Calculated properties

Within PBEsol on HSE06 geometries, an Os substitutional on Zr in baddeleyite (zirconia) (spin-1/2 center with charge -3 and roughly C1 symmetry) (remark: this charge is never the stable one) is found to have an integrated spin density summed over all O sites of 0.20 electrons, an integrated spin density summed over all Os sites of 0.82 electrons and an integrated spin density summed over all Zr sites of -0.03 electrons.